| crystal | symmetry | case | method | result |
|---|---|---|---|---|
| wurtzite GaN | P63mc | -3% biaxial strain in the (0001) plane | GFN1-xTB (tight binding) | energy difference ΔE with respect to the unstrained lattice 16.62 meV atom⁻¹; average of the two in-plane principal stresses (tension taken as positive) -7.158 GPa |
| hexagonal KAs₄O₆Br | P6/mmm, hexagonal | - | DFT (PBEsol) | lowest zone-center optical phonon frequency (negative if imaginary) 26.32 cm-1 |